Simulation summary

Compound; System; Functional; Remark; Result
Br-adsorbed GaAs(110) (θ = 4.4 Br/nm², initially adsorbate-free surface); reaction Br(g) → Br(surface), surface unit cell of 1.35 nm²; HSE06//r²SCAN+rVV10; "r2SCAN+rVV10 missed its lab check on metals; a rebuilt layer, which a real surface needn't reach"; average reaction energy from zero to this coverage -2.56 eV
initially bare ZrN(100), after adsorbing 14.3 Br per nm²; reaction 1/2 Br2(g) → Br(surface), 0.84 nm² cell; RPBE//r²SCAN+rVV10; "not checked against measurements; a rebuilt layer, which a real surface needn't reach; its electronic state is in doubt"; "average reaction energy from zero to this coverage -1.43 eV; average ΔE of reaction over the coverage range from 9.5 per nm² to the present coverage -1.11 eV"
Rh(111) slab, initially bare, with N surface coverage of 4.0 atoms per square nanometre; reaction 1/2 N2(g) → N(surface), surface unit cell of 0.75 nm²; RPBE//r²SCAN+rVV10; "r2SCAN+rVV10 missed its lab check; its electronic state is in doubt; r2SCAN+rVV10's magnetism here may be an artefact"; "average reaction energy from zero to this coverage 0.06 eV; average ΔE of reaction over the coverage range from 1.3 per nm² to the present coverage 0.10 eV"
O-adsorbed RuAl(110) (θ = 4.0 O/nm², initially adsorbate-free surface); reaction O(g) → O(surface), surface unit cell of 1.00 nm²; r²SCAN+rVV10; "this method missed its lab check; a rebuilt layer, which a real surface needn't reach; r2SCAN+rVV10's magnetism here may be an artefact"; average reaction energy from zero to this coverage -6.62 eV
initially bare tetragonal SrTiO3(001), SrO-ended, after replacing 0.8 O per nm² by 2 F each; reaction O(surface) + F2(g) → 2 F(surface) + 1/2 O2(g), 1.21 nm² cell; HSE06//r²SCAN+rVV10; not checked against measurements; average reaction energy from zero to this coverage -5.82 eV
Nb(110) slab, initially bare, with I surface coverage of 4.3 atoms per square nanometre; reaction I(g) → I(surface), surface unit cell of 0.92 nm²; r²SCAN+rVV10; this method missed its lab check; average reaction energy from zero to this coverage -4.24 eV
originally bare (1-102) face of alpha-Al2O3 after uptake of 1.6 HF molecules per square nanometer; reaction HF(g) → HF(surface, split or whole), surface unit cell of 1.22 nm²; RPA@PBEsol//r²SCAN+rVV10; not checked against measurements; average reaction energy from zero to this coverage -2.10 eV
Ru(10-10) slab, initially bare, with S surface coverage of 6.5 atoms per square nanometre; reaction H2S(g) → S(surface) + H2(g), surface unit cell of 0.92 nm²; r²SCAN+rVV10; "this method missed its lab check; r2SCAN+rVV10's magnetism here may be an artefact"; average reaction energy from zero to this coverage -2.72 eV